First-principles data

1. Y-Ga-Al compound YGaAl₂ (P4/mmm, No. 123), V_Ga× defect, 32-atom cell: DFT-r2SCAN mean outward shift of the defect site's first shell of neighbours -0.025 Å, largest shift of a host atom 0.040 Å
2. Sr-Ir-Cu-Ga compound SrIr₂CuGa₄ (R3̄m, No. 166): BEEF-vdW (remark: doubtful: it includes the strain energy of another functional's geometry) formation energy -0.36 eV/atom
3. indium aluminum gallium nitride InAlGaN₃ (Pmn2₁, No. 31): PBE0 (remark: doubtful: it includes the strain energy of another functional's geometry) energy of mixing from InGa2N3 and InAl2N3 in the Pmn21 structure -8.660 meV/atom
4. rubidium magnesium chromium fluoride RbMgCrF₆ (P312, No. 149), Ni_Cr defect, 1 in 6: DFT-PBEsol substitution energy 3.94 eV
5. hafnium osmium phosphide HfOsP (P31m, No. 157), Os_Hf× defect, 27-atom cell: DFT-PBEsol density of states within about 0.4 eV of the Fermi level 0.424 states/eV per atom
6. calcium tin fluoride CaSnF₆ (Fm3̄m, No. 225), (001) surface plane, 4.2 Å film: DFT-HSE06 computed band gap 7.71 eV
7. MgY4AuZn2 (R-3m): DFT (LDA) density of states within about 0.4 eV of the Fermi level 0.878 states/eV per atom
8. Pt2SSe (P-4m2), Sb substituting for S, 1 in 8: vdW-DF2 (remark: doubtful: it includes the strain energy of another functional's geometry) substitution energy 1.49 eV
9. vanadium oxide V₂O₃ (R3̄, No. 148), (112̄0) surface plane, 9.5 Å film: DFT-PBEsol work function 4.49 eV; vs experiment: V2O3 (R-3c): work function 4.9 eV (average for clean surface)
10. Ti3Ta2Al2C3 (R-3m), neutral Al-on-Ti antisite (6-fold site), 40-atom cell: DFT-PBEsol density of states within about 0.4 eV of the Fermi level 0.306 states/eV per atom
11. ordered Sn₀.₅Ge₁.₅C (P3m1, No. 156), V_C× defect (next to 1 Ge and 3 Sn), 24-atom cell: DFT-r2SCAN density of states within about 0.4 eV of the Fermi level 0.217 states/eV per atom
12. magnesium beryllium cadmium sulfide Mg₂BeCdS₄ (R3m, No. 160), Mn_Cd defect (site 1 of 2), 1 in 6: DFT-PBEsol net spin moment of the cell 5 μB, largest spin moment on one atom 4.059 μB